First-principles data

Task: estimate the r2SCAN+rVV10 result for the cubic Sc₆Pd₇Al₁₆ (110) surface (space group Fm-3m).
Answer: surface energy 1.65 J/m²

Q: What does r2SCAN give for the (10-12) surface of Er5Pt3 (space group P63/mcm)?
A: The work function is 3.26 eV.